Calculated properties

orthorhombic CaCdZnSe3 (calcium cadmium zinc selenide) [Imm2] was studied in HLE17, where its calculated minimum direct band gap equals 2.400 eV.
Within SG4, orthorhombic YPdAu4 intermetallic [Cmcm] is found to have a formation enthalpy of -0.5 eV/atom.
Within DFT (PBEsol), WPd2NiGe2 [P-4m2] is found to have a volume of 15 Å3/atom.
trigonal Nb3MoC2N2 [P3m1] was studied in MS-B86bl (remark: doubtful: it includes the strain energy of another functional's geometry), where its formation enthalpy equals -0.6 eV/atom.
36H-SiC ((0001) plane strained biaxially by -0.75%) was studied in r2SCAN+D3(BJ), where its m_e* equals 0.50 m0. As measured, unstrained SiC (phase not stated) has an electron mass of 0.6 m_e (mean value).
monoclinic TlAuCdS2 (thallium gold cadmium sulfide) [P2/c] was studied in r2SCAN meta-GGA (remark: without LO-TO splitting), where its highest phonon wavenumber at q = 0 (without LO–TO splitting) equals 329 1/cm.
Within HSE06 hybrid DFT, K2CuCl3 [I4/mmm] is found to have a formation enthalpy of -1.4 eV/atom.
tetragonal Sr5Ge3O8 [I4mm] was studied in mBJ, where its hole effective mass (harmonic mean over directions) equals 1.076 m0 and its median ħω of optical transitions equals 7.091 eV.
Within vdW-DF-cx, tetragonal BaMgAg2Al intermetallic [I-4m2] (-0.5% [110] uniaxial strain) is found to have an electronic density of states near the Fermi level (within about 0.2 eV) of 0.549 states/eV per atom.
cubic SrPtPb intermetallic [P2_13] ((001) plane strained biaxially by +3%) was studied in DFT-LDA, where its electronic density of states near the Fermi level (within about 0.4 eV) equals 0.514 states/eV per atom.
C14H14N4O6 [P-1] was studied in r2SCAN+D3(BJ), where its calculated energy gap equals 2.2 eV.
Within r2SCAN meta-GGA, Mg2ZnSe2Te [I-4m2] (+2.25% shear strain between [100] and [001]) is found to have a strain energy per atom of 1.019 meV per atom and a shear stress σ_s of 0.530 GPa.